First-principles data

Calculations on YCoSi2 (space group Cmcm) (averaged over orientations, single crystal with fully diffuse surfaces) with RPBE + a Boltzmann size-effect model (remark: not checked against measurements; its bulk resistivity comes from a calculation that missed its lab check) yield a line resistivity at 295 K (5 nm CD, aspect ratio 1) of 77.2 micro-ohm cm, a line resistivity at 295 K (10 nm CD, aspect ratio 1) of 57.6 micro-ohm cm, a line resistivity at 295 K (20 nm CD, aspect ratio 1) of 48.0 micro-ohm cm and a line resistivity at 295 K (50 nm CD, aspect ratio 1) of 42.7 micro-ohm cm.

With r²SCAN + a Boltzmann size-effect model, we obtain for Ta3B4 (space group Immm) ((001) top surface, current along [100], single crystal with fully diffuse surfaces) (remark: not checked against measurements; its bulk resistivity comes from a calculation that missed its lab check) a line resistivity at 295 K (5 nm CD, aspect ratio 1) of 24.6 micro-ohm cm, a line resistivity at 295 K (10 nm CD, aspect ratio 1) of 15.8 micro-ohm cm and a line resistivity at 295 K (20 nm CD, aspect ratio 1) of 11.5 micro-ohm cm.